DFT results

crystal	space group	case	functional	remark	total energy minus that of the P3m1 configuration in which 33% of pairs are unlike [meV atom⁻¹]
ordered Sn₀.₂₅Si₀.₂₅Ge₀.₅	P3m1	ordering with P3m1 symmetry, 17% of pairs unlike	DFT (PBEsol)	-	-0.084
ordered Ga₀.₅Al₀.₅N	P3m1	ordering with P3m1 symmetry, 50% of pairs unlike	revPBE+D3(BJ)	doubtful: it includes the strain energy of another functional's geometry	0.992
BiNaTeSe	P3m1	ordering with P3m1 symmetry, 67% of pairs unlike	MACE-MPA-0 (machine-learned potential)	-	-16.70
ordered Mg₀.₅Zn₀.₅O	P3m1	ordering with P3m1 symmetry, 50% of pairs unlike	r2SCAN+D3(BJ)	doubtful: it includes the strain energy of another functional's geometry	-2.109
TaNbC	P3m1	P3m1 order with 50% unlike pairs	PET-OMat-S (machine-learned potential)	-	-0.169
Zn₂MgO₃	P3m1	ordering with P3m1 symmetry, 17% of pairs unlike	DFT (PBEsol)	-	2.570
AlGa₂N₃	P3m1	ordering with P3m1 symmetry, 17% of pairs unlike	r2SCANh	doubtful: it includes the strain energy of another functional's geometry	-0.501